| compound | space group | theory | computed onset above band gap [eV] | onset of direct absorption at 10 per μm [eV] | efficiency of an ideal solar cell 0.5 μm thick by direct absorption [%] |
|---|---|---|---|---|---|
| PtRb2P2 | Cmcm, No. 63 | r2SCAN+rVV10 shifted to the HSE06 gap | 0.34 | 2.18 | 22.3 |